reaction Mo(acac)* + O* → Mo(CH3C(O)CHC(CH2)O)* + OH* on Mo(111), acac: acetylacetonate
functional: harmonic transition-state theory on r2SCAN+rVV10//rev-vdW-DF2
remark: the same calculation in rev-vdW-DF2 missed its lab check on barriers
base-10 logarithm of the per-site forward rate constant in s⁻¹ at 200 °C and unit coverages: 4.8
base-10 logarithm of the per-site forward rate constant in s⁻¹ at 300 °C and unit coverages: 6.1
base-10 logarithm of the per-site forward rate constant in s⁻¹ at 400 °C and unit coverages: 7.0
log10 of the reverse rate constant in s⁻¹ at 300 °C, per site at unit coverages: 5.4

loss of one H atom from adsorbed CHCC(C)CHCHC to the Ir(211) surface, leaving CCHCHC(C)CC* and H*
functional: harmonic transition-state theory on r2SCAN+rVV10//rev-vdW-DF2
remark: the same calculation in rev-vdW-DF2 missed its lab check on barriers
log10 of the forward rate coefficient in s⁻¹ at 200 °C: 5.6
log10 of the forward rate coefficient in s⁻¹ at 300 °C: 7.0
log10 of the forward rate coefficient in s⁻¹ at 400 °C: 8.0
log10 of the reverse rate constant in s⁻¹ at 300 °C, per site at unit coverages: 5.1

the reaction Rh(cod)(Cp)* + O* → Rh(cod)* + cyclo[CH(O)CHCHCHCH]* on Rh(111) precovered with 7.6 O per nm², 1.57 nm² cell, cod: 1,5-cyclooctadiene
functional: harmonic transition-state theory on r2SCAN+rVV10//rev-vdW-DF2
remark: the same calculation in rev-vdW-DF2 missed its lab check on clean surfaces' barriers; the layer rearranges into a higher form than its reference, and a lower one may exist; the barrier may be too high, as the path starts above the reactants' lowest state; the search may have missed a lower arrangement of the layer; the barrier may be too low, as DFT didn't follow the whole path; the path may rise further; only an estimate, as no saddle converged; the slab's lower magnetic state isn't used; may be too fast, as any rise to the separated fragments isn't counted
base-10 logarithm of the per-site forward rate constant in s⁻¹ at 200 °C and unit coverages: -4.7
base-10 logarithm of the per-site forward rate constant in s⁻¹ at 300 °C and unit coverages: -1.8
base-10 logarithm of the per-site forward rate constant in s⁻¹ at 400 °C and unit coverages: 0.2

reaction Ru(C6H6)(chd)* + O* → Ru(cyclo[CH2CHCHCHCHCH])(C6H6)* + OH* on Ru(0001) precovered with 7.5 O per nm², 1.59 nm² cell, chd: 1,3-cyclohexadiene
functional: harmonic transition-state theory on optB88-vdW//rev-vdW-DF2
remark: the same calculation in rev-vdW-DF2 missed its lab check on clean surfaces' barriers; may be too fast, as any rise to the separated fragments isn't counted
base-10 logarithm of the per-site forward rate constant in s⁻¹ at 200 °C and unit coverages: 1.1
base-10 logarithm of the per-site forward rate constant in s⁻¹ at 300 °C and unit coverages: 3.2
base-10 logarithm of the per-site forward rate constant in s⁻¹ at 400 °C and unit coverages: 4.7

the reaction Ni(tmeda)Cl2* → Ni(CH3N(CH2)CH2CH2N(CH3)CH3)Cl2* + H* on Al/Ni-terminated NiAl(110) precovered with 12.2 Al per nm², 1.64 nm² cell, tmeda: tetramethylethylenediamine
functional: harmonic transition-state theory on optB88-vdW//rev-vdW-DF2
remark: the same calculation in rev-vdW-DF2 missed its lab check on clean surfaces' barriers; an adsorbed state may be short-lived; it may split as it lands; only an estimate, as no saddle converged; may be too fast, as any rise to the separated fragments isn't counted
log10 of the forward rate coefficient in s⁻¹ at 200 °C: 4.8
log10 of the forward rate coefficient in s⁻¹ at 300 °C: 6.0
log10 of the forward rate coefficient in s⁻¹ at 400 °C: 6.9

reaction HiPr-amd* → iPr-amd* + H* on Si-terminated CoSi2(111), HiPr-amd: N,N'-diisopropylacetamidine, iPr-amd: N,N'-diisopropylacetamidinate
functional: harmonic transition-state theory on r2SCAN+rVV10//rev-vdW-DF2
remark: the same calculation in rev-vdW-DF2 missed its lab check on barriers; the barrier may be too low, as DFT didn't follow the whole path
log10 of the forward rate coefficient in s⁻¹ at 200 °C: 5.4
log10 of the forward rate coefficient in s⁻¹ at 300 °C: 6.7
log10 of the forward rate coefficient in s⁻¹ at 400 °C: 7.7
log10 of the reverse rate constant in s⁻¹ at 300 °C, per site at unit coverages: 2.4
log10 of the reactive sticking coefficient at 300 °C: 0.0

SiI2CH2CHCH2* → SiICH2CHCH2* + I* on Ni/Si-terminated NiSi(111)
functional: harmonic transition-state theory on RPBE//rev-vdW-DF2
log10 of the forward rate coefficient in s⁻¹ at 200 °C: 11.7
log10 of the forward rate coefficient in s⁻¹ at 300 °C: 11.9
log10 of the forward rate coefficient in s⁻¹ at 400 °C: 12.0

the reaction CH3NH2* → CH2NH2* + H* on Ni(111)
functional: harmonic transition-state theory on rev-vdW-DF2
remark: this method missed its lab check on barriers
log10 of the forward rate coefficient in s⁻¹ at 200 °C: 4.4
log10 of the forward rate coefficient in s⁻¹ at 300 °C: 5.8
log10 of the forward rate coefficient in s⁻¹ at 400 °C: 6.8
log10 of the reverse rate constant in s⁻¹ at 300 °C, per site at unit coverages: 6.1
log10 of the reactive sticking coefficient at 300 °C: -1.4

decomposition of adsorbed SiHN(CH3)2 to adsorbed N(CH3)2 and adsorbed SiH on the W(110) surface
functional: harmonic transition-state theory on rev-vdW-DF2
remark: this method missed its lab check on barriers
log10 of the forward rate coefficient in s⁻¹ at 200 °C: 10.5
log10 of the forward rate coefficient in s⁻¹ at 300 °C: 11.1
log10 of the forward rate coefficient in s⁻¹ at 400 °C: 11.5
log10 of the reverse rate constant in s⁻¹ at 300 °C, per site at unit coverages: 6.5

the reaction CH2C* → CHC* + H* on Si-terminated TiSi(210) (axes b < c < a)
functional: harmonic transition-state theory on rev-vdW-DF2
remark: this method missed its lab check on barriers
log10 of the forward rate coefficient in s⁻¹ at 200 °C: 3.5
log10 of the forward rate coefficient in s⁻¹ at 300 °C: 5.2
log10 of the forward rate coefficient in s⁻¹ at 400 °C: 6.4
log10 of the reverse rate constant in s⁻¹ at 300 °C, per site at unit coverages: 7.3

the reaction Hf(NH3)I3* → Hf(NH2)(HI)I2* on Hf/N-terminated HfN(100)
functional: harmonic transition-state theory on optB88-vdW//rev-vdW-DF2
remark: the same calculation in rev-vdW-DF2 missed its lab check on barriers; the program warned about an electronic state
log10 of the forward rate coefficient in s⁻¹ at 200 °C: -2.2
log10 of the forward rate coefficient in s⁻¹ at 300 °C: 0.5
log10 of the forward rate coefficient in s⁻¹ at 400 °C: 2.4
300 °C reverse rate constant, log10(k/s⁻¹): 6.5

BBB* → B2* + B* step on ruthenium/silicon-terminated CsCl-type RuSi(110)
functional: harmonic transition-state theory on rev-vdW-DF2
remark: this method missed its lab check on barriers; the surface itself rearranges; the saddle has no imaginary mode on a rigid slab
log10 of the forward rate coefficient in s⁻¹ at 200 °C: 0.3
log10 of the forward rate coefficient in s⁻¹ at 300 °C: 2.6
log10 of the forward rate coefficient in s⁻¹ at 400 °C: 4.2

loss of one H atom from adsorbed CNH to the Cu(111) surface, leaving CN* and H*
functional: harmonic transition-state theory on RPBE//rev-vdW-DF2
log10 of the forward rate coefficient in s⁻¹ at 200 °C: 2.8
log10 of the forward rate coefficient in s⁻¹ at 300 °C: 4.6
log10 of the forward rate coefficient in s⁻¹ at 400 °C: 5.8
log10 of the reverse rate constant in s⁻¹ at 300 °C, per site at unit coverages: 2.3